{"compound": "BaAg2SnS4", "space_group": "I222", "system": "(001) surface", "method": "r2SCAN+rVV10", "E_surf [J/m^2]": 0.46}
{"compound": "orthorhombic Ag2Au3Mg (151) surface", "space_group": "Cmmm", "method": "r2SCAN meta-GGA", "E_surf [J/m^2]": 0.98}
{"compound": "orthorhombic Cu2In2MgS5 (101) surface", "space_group": "C2221", "method": "r2SCAN+rVV10", "E_surf [J/m^2]": 0.68}
{"compound": "trigonal Al2Ga3Nd3O14Sn (10-12) surface", "space_group": "P321", "method": "r2SCAN meta-GGA", "E_surf [J/m^2]": 1.72}